DFT results

We ran transition-state theory on HSE06-D3(BJ)//r²SCAN+rVV10 on the reaction O-H* + MoCl5 → O-MoCl4* + HCl at a full inhibitor layer of hexanethiol (bound by HexSH + OH* → C6H13S* + H2O; 4.5 per nm²) on amorphous Al2O3 with 7.2 OH per nm² (1.11 nm² cell, gas at 10 Pa) (remark: not checked against measurements; from a constrained structure, not a true saddle; its electronic state is in doubt; one patch of a glass that a learned potential made; the slab has a lower form; with estimated vibrations) and found that its log10(k/s⁻¹) from the adsorbed state at 400 °C is -5.4. When Sr2Pd in Pnma (r2SCAN structure, axes b < a < c) is calculated with LAK + Boltzmann transport with a constant mean free path (remark: the same calculation in r2SCAN missed its lab check), the apparent Hall density at T = 295 K based on the magnitude of the average R<sub>H</sub> is 0.735 ×10²² cm⁻³ and the Hall mobility μ<sub>H</sub> at 295 K per nanometer of mean free path is 2.04 cm² V⁻¹ s⁻¹. We ran optB88-vdW//rev-vdW-DF2 on CH2 adsorbed on Ru(10-15) (remark: the same calculation in rev-vdW-DF2 missed its lab check) and found that its reaction energy of formation from gaseous CH<sub>4</sub> and gaseous H<sub>2</sub> is 0.47 eV. When the gas-phase reaction PH2I → PH + HI is calculated with transition-state theory on ωB97M-V//PBE0-D3(BJ) (remark: not checked against measurements; spin-contaminated; the products need a change of spin), the log10 k<sub>uni</sub> (s⁻¹) in the high-pressure limit at 200 °C is -15.9, the log10 k<sub>uni</sub> (s⁻¹) in the high-pressure limit at 300 °C is -10.5 and the log10 k<sub>uni</sub> (s⁻¹) in the high-pressure limit at 400 °C is -6.6. We ran HSE06 on r²SCAN geometries on an O atom (bonded to 1 In, 1 Ga and 1 Zn; 2.92 Å from the defect) at interstitial H (charge +1; as a hydroxyl; nearest metals Zn at 2.5 Å, In at 2.5 Å, In at 2.6 Å, Ga at 2.7 Å and In at 3.1 Å) in amorphous mixed oxide of indium, gallium and zinc in the atomic proportions 2:1:1 (remark: such values missed their lab check; a learned potential made the glass) and found that its oxygen-17 quadrupolar coupling C_Q is 4.19 MHz. We ran rev-vdW-DF2 on C<sub>2</sub>H<sub>2</sub>* → 2 CH* on N-precovered Rh(111) (4.0 N/nm²) (surface cell area 1.01 nm²) (remark: this method missed its lab check on clean surfaces' barriers; the saddle has no imaginary mode on a rigid slab; any barrier to entering the layer is left out; DFT didn't follow the whole path) and found that its saddle-point energy with respect to the gaseous reactant is -1.92 eV. When Hf<sub>2</sub>SnC MAX phase (relaxed using the r2SCAN functional) is calculated with HSE06 + Boltzmann transport with a constant mean free path (remark: not checked against measurements), the transverse Lorentz-force magnetoresistance Δρ/ρ (mean over three axes, B × MFP = 100 T nm) is 0.65 %, the transverse Lorentz-force magnetoresistance Δρ/ρ (mean over three axes, B × MFP = 1000 T nm) is 23 %, the relative resistivity change from orbital motion in a longitudinal magnetic field, averaged over three axes at Bℓ = 100 T nm is 0.27 % and the relative resistivity change from orbital motion in a longitudinal magnetic field, averaged over three axes at Bℓ = 1000 T nm is 6.6 %. When gaseous Sn(OH)(acac) (name: (acetylacetonato)(hydroxo)tin) is calculated with ωB97X-D3(BJ), the q<sub>Hirshfeld</sub>(Sn) is 0.45 e, the charge on the hydroxy group from Hirshfeld population analysis is -0.29 e and the sum of Hirshfeld atomic charges over the acetylacetonate ligand is -0.15 e. We ran r²SCAN on the Σ21 (541)[-111] symmetric tilt grain boundary in CsCl-type RuAl (remark: not checked against measurements) and found that its work of separation is 3.61 J/m2. We ran r²SCAN on the (22-47) twin boundary in WC-type TaN (remark: not checked against measurements) and found that its work of separation of the perfect crystal along the grain boundary planes is 7.08 J/m2. When an O atom (bonded to 1 In and 2 Ga; 3.38 Å from the defect) at interstitial H (charge -1; as a hydroxyl; nearest metals Ga at 2.4 Å, In at 2.7 Å, In at 2.8 Å, Zn at 3.0 Å and In at 3.0 Å) in amorphous mixed oxide of indium, gallium and zinc in the atomic proportions 1:1:2 is calculated with LAK on r²SCAN geometries (remark: such values missed their lab check; a learned potential made the glass; it may ionize in a larger cell; metals trap two of the electrons, and in HSE06 such forms are almost never as stable as charge +1; includes a lasting rearrangement of the glass), the oxygen-17 quadrupolar coupling C_Q is 4.97 MHz. We ran HSE06 on intact Si–Si bond close to the Si<sub>4</sub>O<sub>5</sub>N<sub>2</sub>/Si(001) interface (0.1 Å into the amorphous Si4O5N2 from interface 2, total charge +1, reaction: Si-H-Si → Si-Si + H on a nearby anion) (remark: one path at one site in one model; an end point may not be fully relaxed; more than one step, with one saddle converged; the path dips below its start; not checked against measurements) and found that its E<sub>a</sub>,fwd is 1.03 eV. When the aqueous-phase ligand substitution [Pb(H<sub>2</sub>O)<sub>6</sub>]²⁺ + C<sub>2</sub>H<sub>3</sub>O<sub>2</sub>⁻ → [Pb(C<sub>2</sub>H<sub>3</sub>O<sub>2</sub>)(H<sub>2</sub>O)<sub>3</sub>]⁺ + 3 H<sub>2</sub>O (ligand, in any protonation state: acetate) is calculated with LC-ωPBE-D3(BJ)/SMD//B3LYP-D4 with no outer waters (remark: the same calculation in ωB97M-V/SMD missed its lab check; the method's mean absolute error on like measurements is 8.8 log units), the lg K for complex formation at 25 °C is 10.5. We ran ωB97M-V//ωB97X-D3(BJ) on the gas-phase ion-pair formation e⁻ + GaMe2(NSi2H6) → GaMe2⁺ + NSi2H6⁻ + e⁻ (remark: not checked against measurements) and found that its 0 K thermochemical threshold energy is 7.20 eV. When a C atom (bonded to 3 H and N; one of 8 alike) of intact adsorbed Hf(NMe2)4 on a-InGaZnO<sub>4</sub> (6.9 OH/nm²) (θ = 0.86 nm⁻²) is calculated with HSE06 ΔSCF on r²SCAN+rVV10 geometries (remark: its lab check passed, but had no case like this; one small patch, and a learned potential made the glass; the surface is metastable, as it has a lower form), the binding energy E<sub>b</sub> of the carbon 1s level with respect to the vacuum level of the surface without adsorbates (calibrated to one measured line) is 290.47 eV. When Sb on Te's site at the perfect screw dislocation in CdTe in F-43m (Burgers vector 1/2⟨110⟩, line along ⟨110⟩, core structure: shuffle set, in the middle of a six-membered ring, one defect per 18.5 Å of line) is calculated with r²SCAN (remark: not checked against measurements), the +1/-1 charge-state transition energy at the dislocation core, referenced to the bulk valence band edge is 0.62 eV and the bulk defect level (0/-1) above E<sub>v</sub> is 0.20 eV.